Computed values

Pd$_{2}$AgCu$_{2}$In [P3m1, #156]
functional: SevenNet-0 (machine-learned potential)
lowest optical phonon at the zone centre (negative if imaginary): 54.64 cm⁻¹